DFT results

AlH2(acac)* on Al-terminated Ni2Al3(10-11), acac: acetylacetonate by rev-vdW-DF2 (remark: this method missed its lab check on binding energies; a bond is so stretched that an adsorbate may be little more than its pieces) → harmonic Gibbs free energy of adsorption at 10 Pa and 200 °C -1.48 eV, harmonic Gibbs free energy of adsorption at 10 Pa and 300 °C -1.16 eV, harmonic Gibbs free energy of adsorption at 10 Pa and 400 °C -0.84 eV
Al(CH3CH(CH2)CH3)2(hfac) adsorbed on Al/Cu-terminated θ-CuAl2(101), hfac: hexafluoroacetylacetonate by rev-vdW-DF2 (remark: this method missed its lab check on binding energies; the surface itself rearranges) → harmonic Gibbs free energy of adsorption at 10 Pa and 200 °C -0.31 eV, harmonic Gibbs free energy of adsorption at 10 Pa and 300 °C 0.03 eV, harmonic Gibbs free energy of adsorption at 10 Pa and 400 °C 0.36 eV
IrF4 on Ir(100) by optB88-vdW//rev-vdW-DF2 (remark: the same calculation in rev-vdW-DF2 missed its lab check on binding energies) → harmonic Gibbs free energy of adsorption at 10 Pa and 200 °C -1.80 eV, harmonic Gibbs free energy of adsorption at 10 Pa and 300 °C -1.53 eV, harmonic Gibbs free energy of adsorption at 10 Pa and 400 °C -1.26 eV